First-principles data

We ran r2SCAN meta-GGA on tetragonal YSnGe2 (space group No. 123) and found that its R at λ = 450 nm is 70 %, its R at λ = 550 nm is 71 %, its R at λ = 633 nm is 74 % and its R at λ = 650 nm is 74 %. When rhombohedral NiSe (space group No. 166) is calculated with r2SCAN+rVV10, the R at λ = 450 nm is 49 %, the R at λ = 550 nm is 65 %, the R at λ = 633 nm is 65 % and the R at λ = 650 nm is 64 %. When IrPtCu2 (space group R-3m) is calculated with r2SCAN meta-GGA, the R at λ = 450 nm is 60 %, the R at λ = 550 nm is 65 %, the R at λ = 633 nm is 69 % and the R at λ = 650 nm is 70 %. We ran r2SCAN meta-GGA on tetragonal RhPd2Al3 (space group No. 123) and found that its R at λ = 450 nm is 26 %, its R at λ = 550 nm is 47 %, its R at λ = 633 nm is 62 % and its R at λ = 650 nm is 64 %.